When orthorhombic ordered K$_{0.5}$Rb$_{0.5}$F$_{2}$ in Cmmm, #65 is calculated with RPA@r²SCAN (remark: doubtful: the cell and its end members may not have kept one structure), the enthalpy of mixing ΔH$_{mix}$ from the I4/mmm end members RbF$_{2}$ and KF$_{2}$ is -1.416 meV/atom.